Simulation summary

formula, space group, theory, magnetic moment [μB per atom]
Be3SrO4, #190, DFT (r2SCAN), 0.0